Task: estimate the r2SCAN+rVV10 result for a freestanding ZrO$_{2}$ membrane with ($\bar{1}$11) faces and 6 cation layers, derived from the monoclinic P21/c polymorph (bare, doped with 1 Hf for Zr per 44 Å² cell, dopants in the second cation layer) (remark: not checked against measurements).
Answer: solution energy (taking up monoclinic HfO2 and giving off monoclinic ZrO2) 0.002 eV per Hf and Δ(E$_{vac}$,near − E$_{vac}$,far) on doping (faces near to and far from the dopants) 0.02 eV